Calculated properties

Au-Zn-Al compound Au₈ZnAl₂ [No. 2] | SevenNet-0 (machine-learned potential) | volume: 17.7 Å^3/atom
Cr1 I1 Se1 [No. 59] | r2SCAN+rVV10+SOC | magnetization M: 1.00 μ_B/atom
Mg-Hf-Ni compound MgHf₂Ni₉ [No. 12], substitutional Cu on the Ni site (Cu_Ni) (site 2 of 3), 1 in 27 | PBEsol | ΔE_sub: -0.05 eV
CuTeSe [P213], (001) surface, 6.3 Å film | BLYP | theoretical bandgap: 0.00 eV; vs lab value: bulk CuTeSe (phase not stated): band gap 0 eV (a metal, no gap)
Al1 In1 S2 Se1 [No. 36] | MS1 | theoretical bandgap: 2.21 eV
Nb-Cu-Al compound NbCuAl [No. 107], (100) face, 8.6 Å film | HSE06 | theoretical bandgap: 0.00 eV
Mg-Y-Sc compound MgY₂Sc [No. 99], (110) face, 7.4 Å film | r2SCAN | electronic DOS in a window of about ±0.2 eV centered on the Fermi energy: 1.944 states/eV per atom
Zr6RuIn [R-3], (10-10) surface, 4.7 Å film | optB88-vdW | electron work function: 3.71 eV
ordered InP₀.₅Sb₀.₅ [No. 5], (100) face, 10.9 Å film | r2SCAN+D3(BJ)-ATM+SOC | E_vac − E_CBM: 3.99 eV
Au1 Br2 Cl2 Na5 [No. 12] | PET-MAD-S 1.6 (machine-learned potential) | transverse wave speed c_T in a polycrystalline solid: 1.902 km s⁻¹ | Debye temperature Θ_D from the average sound velocity: 216.6 K
TaW5Mo6 [Immm], neutral W vacancy (site 1 of 3), 24-atom cell | r2SCAN+SOC | electronic DOS in a window of about ±0.4 eV centered on the Fermi energy: 0.569 states/eV per atom
Zr-V-Ag compound ZrVAg [No. 129] | r2SCAN | electronic DOS in a window of about ±0.4 eV centered on the Fermi energy: 0.865 states/eV per atom
Ca-Au-Al compound CaAu₈Al₄ [No. 12], neutral interstitial Al (Alᵢ), 26-atom cell | r2SCAN+SOC | electronic DOS in a window of about ±0.4 eV centered on the Fermi energy: 0.285 states/eV per atom
scandium hafnium niobium oxide (ScHf₂NbO₈) [No. 82], neutral O vacancy defect (Vac_O) (3-fold site), 24-atom cell, from the pure elements | MACE-MPA-0 (machine-learned potential) | formation energy: 4.79 eV
cobalt iron nickel oxide (CoFeNiO₄) [No. 74], substitutional Pd on the Ni site (Pd_Ni), 1 in 4 | r2SCAN | electronic DOS in a window of about ±0.4 eV centered on the Fermi energy: 0.165 states/eV per atom | spin polarisation near the Fermi level: -83.22 % | highest spin moment of any atom: 3.757 Bohr magnetons
6R-TaS₂ [No. 160], substitutional Si on the S site (Si_S) (site 3 of 4), 1 in 16 | vdW-DF2 (remark: doubtful: this method may have relaxed the cell to another structure than the given one) | electronic DOS in a window of about ±0.4 eV centered on the Fermi energy: 0.522 states/eV per atom